Computed values

compound  space group  theory  calculated bandgap [eV]
Sc2Pd2In  P4/mbm, #127  DFT (r2SCAN)  0.00
K2PtAs2Se6  P-3  hybrid DFT (HSE06)  1.30
ordered In0.5Ga0.5S  Pmn2_1, #31  hybrid DFT (HSE06)  2.78
Zr3Ni4Sb2As2  I-42m, #121  DFT (r2SCAN)  0.73